Relaxed structures from a DFT study of Sn on In's site next to interstitial H in InP (F-43m)

They can include metastable forms, forms that only their symmetry keeps from distorting, and reference structures, such as a clean host or a free molecule. Many lattices were held, and may come from another functional. Learned potentials proposed many of the starting structures, and made any amorphous part.

A supercell with the defect (1 H, 107 In, 108 P and 1 Sn atoms), relaxed in r2SCAN:
217
Lattice="0 0 17.7201 0 17.7203 0 -17.7203 0 0" pbc="T T T"
In -5.897 5.9 -0.001
In -11.82 11.823 -0.001
In -0.008 11.817 0.008
In -5.904 17.712 0.008
Sn -0.166 17.548 0.172
P -16.258 1.464 1.388
P -10.333 1.478 1.476
P -4.427 1.495 1.459
P -13.287 4.434 1.476
P -7.385 4.433 1.474
P -1.47 4.433 1.469
P -16.242 7.387 1.476
P -10.348 7.374 1.48
P -4.429 7.383 1.477
P -13.288 10.337 1.474
P -7.42 10.301 1.489
P -1.48 10.336 1.48
P -4.504 13.216 1.473
P -16.226 13.295 1.46
P -10.338 13.292 1.477
P -7.385 16.24 1.48
P -13.288 16.251 1.469
P -1.966 15.758 1.962
H -2.8 14.929 2.791
In -14.78 0.025 2.913
In -17.697 2.941 2.912
In -11.814 2.954 2.949
In -14.767 5.907 2.95
In -2.95 5.904 2.949
In -11.817 14.771 2.949
In -8.859 0.002 2.957
In -5.909 2.96 2.95
In -8.863 5.903 2.954
In -5.91 8.85 2.959
In -17.718 8.862 2.957
In -11.818 8.859 2.954
In -14.761 11.812 2.95
In -8.871 11.81 2.959
In -2.96 11.806 2.961
In -5.915 14.76 2.96
In -3.056 0.068 3.054
In -17.654 14.668 3.053
P -13.3 1.476 4.417
P -7.384 1.482 4.432
P -1.46 1.495 4.425
P -16.244 4.42 4.416
P -10.341 4.429 4.429
P -4.428 4.431 4.428
P -13.291 7.379 4.429
P -7.388 7.375 4.435
P -1.477 7.382 4.428
P -16.237 10.335 4.432
P -10.346 10.333 4.435
P -4.438 10.327 4.438
P -13.29 13.292 4.428
P -7.393 13.282 4.437
P -10.338 16.243 4.428
P -16.226 16.26 4.425
P -1.47 13.215 4.506
P -4.504 16.247 4.505
In -11.82 0.001 5.897
In -14.769 2.952 5.902
In -8.864 2.957 5.903
In -2.951 2.961 5.908
In -11.814 5.906 5.906
In -5.91 5.899 5.909
In 0.001 5.901 5.897
In -2.959 8.849 5.91
In -14.763 8.856 5.904
In -8.865 8.856 5.907
In -11.821 11.811 5.909
In -5.912 11.808 5.912
In -14.761 14.769 5.908
In -8.871 14.761 5.91
In -2.96 14.759 5.915
In -0.008 17.713 5.903
In -5.962 0.004 5.962
In -17.716 11.757 5.963
P -16.247 1.473 7.376
P -10.34 1.476 7.379
P -4.432 1.483 7.384
P -13.292 4.428 7.378
P -7.386 4.425 7.386
P -1.474 4.433 7.384
P -16.244 7.38 7.379
P -10.34 7.381 7.385
P -4.435 7.374 7.387
P -13.295 10.334 7.386
P -7.389 10.331 7.389
P -1.49 10.3 7.419
P -16.237 13.288 7.385
P -10.346 13.285 7.387
P -4.438 13.282 7.393
P -13.288 16.246 7.383
P -7.42 16.231 7.419
P -1.48 16.241 7.384
In -14.766 0.003 8.856
In -8.88 0.004 8.88
In -2.957 0.002 8.858
In -17.717 2.954 8.856
In -11.813 2.957 8.856
In -5.904 2.958 8.864
In -14.763 5.907 8.856
In -8.86 5.903 8.86
In -2.955 5.902 8.861
In -17.716 8.84 8.88
In -11.817 8.86 8.86
In -5.908 8.855 8.864
In -14.763 11.816 8.864
In -8.865 11.813 8.864
In -2.96 11.81 8.87
In -17.718 14.763 8.859
In -11.818 14.765 8.861
In -5.911 14.761 8.87
P -13.286 1.478 10.329
P -7.379 1.477 10.34
P -1.476 1.478 10.333
P -16.241 4.434 10.33
P -10.336 4.429 10.336
P -4.429 4.429 10.341
P -13.291 7.384 10.336
P -7.386 7.381 10.339
P -1.48 7.373 10.347
P -16.244 10.341 10.341
P -10.339 10.334 10.339
P -4.436 10.332 10.345
P -13.29 13.291 10.341
P -7.388 13.285 10.345
P -1.477 13.291 10.337
P -16.242 16.244 10.332
P -10.348 16.24 10.347
P -4.429 16.243 10.337
In -17.714 0.006 11.807
In -11.816 0.006 11.816
In -5.898 0.001 11.82
In -14.758 2.962 11.8
In -8.856 2.957 11.813
In -2.95 2.953 11.814
In -17.714 5.904 11.816
In -11.812 5.908 11.812
In -5.906 5.906 11.814
In -14.763 8.864 11.813
In -8.86 8.86 11.816
In -2.955 8.858 11.817
In -11.814 11.814 11.814
In -5.91 11.811 11.821
In 0.001 11.823 11.819
In -14.767 14.77 11.813
In -8.863 14.765 11.817
In -2.95 14.771 11.816
P -16.232 1.488 13.273
P -10.33 1.479 13.286
P -4.416 1.476 13.3
P -13.286 4.434 13.286
P -7.378 4.428 13.292
P -1.476 4.433 13.287
P -16.241 7.39 13.286
P -10.337 7.384 13.29
P -4.429 7.379 13.291
P -13.292 10.341 13.292
P -7.386 10.334 13.295
P -1.474 10.336 13.287
P -16.244 13.303 13.3
P -10.341 13.291 13.291
P -4.428 13.292 13.289
P -13.287 16.244 13.286
P -7.385 16.246 13.287
P -1.47 16.251 13.286
In -14.752 0.02 14.753
In -8.857 0.003 14.765
In -2.912 0.024 14.78
In -17.7 2.967 14.753
In -11.8 2.962 14.758
In -5.903 2.951 14.769
In -14.758 5.92 14.758
In -8.856 5.907 14.763
In -2.95 5.907 14.767
In -17.717 8.864 14.766
In -11.813 8.864 14.763
In -5.904 8.856 14.762
In -14.769 11.817 14.768
In -8.864 11.817 14.763
In -2.951 11.812 14.76
In -17.697 14.808 14.778
In -11.814 14.771 14.766
In -5.909 14.769 14.759
P -13.273 1.488 16.232
P -7.377 1.473 16.247
P -16.232 4.447 16.232
P -10.33 4.434 16.241
P -4.416 4.42 16.244
P -13.286 7.39 16.241
P -7.379 7.38 16.243
P -1.476 7.387 16.242
P -16.248 10.344 16.247
P -10.341 10.341 16.243
P -4.432 10.336 16.237
P -13.3 13.303 16.244
P -7.384 13.288 16.238
P -1.46 13.295 16.224
P -10.333 16.244 16.241
P -4.427 16.261 16.224
P -1.385 1.46 16.259
P -16.258 16.332 16.256
In -11.808 0.006 17.713
In -2.912 2.939 17.696
In -14.752 2.968 17.7
In -8.857 2.954 17.716
In -17.714 5.912 17.714
In -11.816 5.904 17.714
In -8.88 8.84 17.716
In -14.767 8.864 17.716
In -2.957 8.862 17.717
In -5.962 11.758 17.716
In -3.055 14.666 17.651
In -14.78 14.807 17.695
In -8.859 14.763 17.717
